* SnGe3SeS2Te (space group Pm): HSE06 (remark: doubtful: it includes the strain energy of another functional's geometry) alloy formation enthalpy from the Pm parent compounds SnGe3Se3Te and SnGe3S3Te 9.298 meV per atom